Calculated properties

polar orthorhombic HfO$_{2}$ (Pca2$_{1}$), nearest-neighbor Si$_{\mathrm{Hf}}$–Sc$_{\mathrm{Hf}}$ pair, charge 0, spin 1/2, about C1 symmetry, nucleus: Hf with 7 O at 2.05 to 2.37 Å, 3.57 Å from the atom with the most spin
functional: PBEsol on HSE06 geometries
remark: a lower, rearranged state exists; the electron may be partly the host's own
∫(ρ↑ − ρ↓) dV over the atom's Voronoi cell: -0.001 electrons

HfZrO4 (Pc), Ga on Hf's site next to Y on Hf's site, polar orthorhombic phase, Hf and Zr in alternate (001) planes, charge -1, spin 1/2, about C1 symmetry, nucleus: Hf with 7 O at 2.05 to 2.24 Å, 3.64 Å from the atom with the most spin
functional: PBEsol on HSE06 geometries
remark: a lower, rearranged state exists
∫(ρ↑ − ρ↓) dV over the atom's Voronoi cell: -0.002 electrons

diamond cubic Si (Fd-3m), nearest-neighbor H$_{\mathrm{i}}$–Se$_{\mathrm{Si}}$ pair, charge 0, spin 1/2, about C3v symmetry, nucleus: Si with 4 Si at 2.35 to 2.36 Å, 5.84 Å from the atom with the most spin, mean of 3 alike
functional: PBEsol on HSE06 geometries
remark: the cell is far too small for this state
∫(ρ↑ − ρ↓) dV over the atom's Voronoi cell: 0.005 electrons

4H-SiC (P6$_{3}$mc), nearest-neighbor P$_{\mathrm{Si}}$–P$_{\mathrm{C}}$ pair, 4H polytype, charge +1, spin 1/2, on the hexagonal site of C and the quasi-cubic site of Si, about Cs symmetry, nucleus: C with 1 P at 1.79 Å and 3 Si at 1.90 to 1.93 Å, 1.79 Å from the atom with the most spin, mean of 2 alike
functional: r²SCAN on HSE06 geometries
remark: this charge is never the stable one
∫(ρ↑ − ρ↓) dV over the atom's Voronoi cell: 0.031 electrons

monoclinic ZrO$_{2}$ (P2$_{1}$/c), Mn$_{\mathrm{Zr}}$, charge +1, spin 2, about C1 symmetry, nucleus: Zr with 7 O at 2.04 to 2.28 Å, 3.14 Å from the atom with the most spin
functional: r²SCAN on HSE06 geometries
∫(ρ↑ − ρ↓) dV over the atom's Voronoi cell: 0.001 electrons

zincblende GaAs, nearest-neighbor V$_{\mathrm{Ga}}$–Si$_{\mathrm{Ga}}$ pair, charge 0, spin 1, about C1 symmetry, nucleus: Ga with 4 As at 2.45 to 2.52 Å, 5.95 Å from the atom with the most spin
functional: DD-PBE0 on HSE06 geometries
remark: the ground state is unsure
∫(ρ↑ − ρ↓) dV over the atom's Voronoi cell: 0.023 electrons